Simulation summary

Compound  System  Functional  Remark  Result
freestanding (110)-oriented tetragonal HfO2 (P42/nmc) thin film with a thickness of 6 cation layers  indexed on a 3.6 × 3.6 × 5.2 Å cell, with 1 × (O added as a peroxide) on each face per 26 Å² cell  LDA on r2SCAN+rVV10 geometries  not checked against measurements; it may have no barrier to the lower form; only metastable  surface energy (mean of both faces, relative to the crystal and free O2 at 0 K) 1.90 J/m²; energy relative to the bulk monoclinic (P21/c) phase and free O2 at 0 K 628.7 meV per cation; magnitude of the difference between its faces' vacuum levels 0.00 eV
freestanding (001)-oriented ZrO2 thin film 6 cation layers thick, cut from the ferroelectric orthorhombic Pca2_1 phase  polar axis c, with 1 × (F⁻ added on the positive face and H⁺ added on the negative face) per 27 Å² cell  PBEsol on r2SCAN+rVV10 geometries  not checked against measurements  surface energy (mean of both faces, relative to the crystal and free HF at 0 K) 1.08 J/m²; energy relative to the bulk monoclinic (P21/c) phase and free HF at 0 K 351.3 meV per cation; energy of the crystal that it was cut from relative to the bulk monoclinic (P21/c) phase 52.3 meV per cation
free-standing (-101) slab of monoclinic (P21/c) Hf0.5Zr0.5O2 with 8 cation layers  Hf and Zr in alternate planes, with 2 × (O replaced by 2 F) on each face per 35 Å² cell  r2SCAN on r2SCAN+rVV10 geometries  not checked against measurements  surface energy (mean of both faces, relative to the crystal and free HF and H2O at 0 K) -0.56 J/m²; energy relative to the bulk monoclinic (P21/c) phase and free HF and H2O at 0 K -152.7 meV per cation; energy change from the bare film (per O replaced by 2 F, taking up HF and giving off H2O, negative if favorable) -2.281 eV; magnitude of the difference between its faces' vacuum levels 0.00 eV